Within r2SCAN+rVV10 with HSE06 band edges, Pm-3m SrTl(110) on top of Pnma NaMgF<sub>3</sub>(010) (remark: this method failed a lab check: a barrier's change between two metals on one substrate) is found to have an electron barrier of 2.08 eV and a hole barrier of 7.53 eV. Fm-3m Au(111) on top of Pnna BiTaO<sub>4</sub>(100), coincidence cell 2 was studied in r2SCAN+rVV10 with HSE06 band edges (remark: this method failed a lab check: a barrier's change between two metals on one substrate), where its electron barrier equals 1.71 eV and its hole barrier equals 2.50 eV. Within r2SCAN+rVV10 with HSE06 band edges, I4/mmm In(110) on Pnma NdBO3(101), fit 2 (remark: this method failed a lab check: a barrier's change between two metals on one substrate; 4f levels left out) is found to have an electron barrier of 2.57 eV and a hole barrier of 3.86 eV. amorphous Hf2Y2O7 on GaN was studied in r2SCAN with hybrid band edges (remark: a learned potential made the glass; this method failed a lab check: barrier for electrons), where its electron barrier equals 1.73 eV. Fm-3m Al(111) on top of P-3m1 SnS<sub>2</sub>(0001), coincidence cell 2 was studied in r2SCAN+rVV10 with HSE06 band edges (remark: this method failed a lab check: a barrier's change between two metals on one substrate), where its electron barrier equals 1.01 eV and its hole barrier equals 1.27 eV. Within r2SCAN+rVV10 with HSE06 band edges, Fm-3m Au(111) on Imma MgB7(001) (remark: this method failed a lab check: a barrier's change between two metals on one substrate) is found to have an electron barrier of 0.902 eV and a hole barrier of 1.25 eV. Within r2SCAN with HSE06 band edges, VN on SiGe(001) (remark: this method failed a lab check: a barrier's change between two nitrides or other such compounds on Si or Ge) is found to have an electron barrier of 0.874 eV and a hole barrier of 0.160 eV. Within r2SCAN+rVV10 with HSE06 band edges, Pnma PdGe(111) on top of I-42d AgAlSe<sub>2</sub>(110) (remark: this method failed a lab check: a barrier's change between two metals on one substrate) is found to have an electron barrier of 0.949 eV and a hole barrier of 1.36 eV. Fm-3m PtIn2(111) on P21/c Ba2Bi2O5(10-1) was studied in r2SCAN+rVV10 with HSE06 band edges (remark: this method failed a lab check: a barrier's change between two metals on one substrate), where its electron barrier equals 0.243 eV and its hole barrier equals 2.49 eV. a LaSi<sub>2</sub> contact to GaAs(100) was studied in r2SCAN with HSE06 band edges (remark: this method failed a lab check: a barrier's change between two contacts on one III–V crystal; this method failed a lab check: a barrier's change between two nitrides or other such compounds on Si or Ge), where its electron barrier equals 0.240 eV and its hole barrier equals 0.986 eV. P6<sub>3</sub>/mmc Ru(10-10) on top of P-4m2 Ga<sub>2</sub>AsP(001) [zincblende (100)] was studied in r2SCAN+rVV10 with HSE06 band edges (remark: this method failed a lab check: a barrier's change between two metals on one substrate), where its electron barrier equals 1.04 eV and its hole barrier equals 0.723 eV. R-3m PtCoO2(0001) on P-6m2 InSe(0001) was studied in r2SCAN+rVV10 with HSE06 band edges (remark: this method failed a lab check: a barrier's change between two metals on one substrate), where its electron barrier equals 0.204 eV and its hole barrier equals 0.898 eV.